formula	symmetry	theory	remark	ΔH_mix relative to CdIn2O4 (Fd-3m) and CdSc2O4 (Fd-3m) [meV per atom]
orthorhombic Cd1 In1 O4 Sc1	#74	CAM-B3LYP	doubtful: it includes the strain energy of another functional's geometry	19.56